DFT results

We ran PBEsol on HSE06 geometries on La on Zr's site next to Sc on Zr's site in monoclinic ZrO2 (P21/c) (charge -1, spin 1/2, about C1 symmetry, nucleus: O with 3 Zr at 2.05 to 2.15 Å, 4.91 Å from the atom with the most spin) (remark: this charge is never the stable one) and found that its ¹⁷O isotropic hyperfine coupling constant is -2.12 MHz, its ¹⁷O anisotropic hfi parameter (A∥ − a)/2 is -3.97 MHz, its quadrupolar coupling constant χ of oxygen-17 is -0.41 MHz and its spin density integrated over the atom's Voronoi cell is 0.025 electrons.
We ran PBEsol ΔSCF on r²SCAN+rVV10 geometries on an N atom (bonded to N, and to O and Hf of the surface) of intact adsorbed N2O on bare, unpassivated (001) surface of the monoclinic polymorph of HfO2 (0.95 nm⁻² coverage) (remark: its lab check passed, but had no case like this; the surface is metastable, as it has a lower form; less sure, as electrons probably drifted into a level that the hole pulls down) and found that its EB(N 1s) (adsorbate-free surface E_vac = 0, calibrated to one experimental line) is 406.97 eV.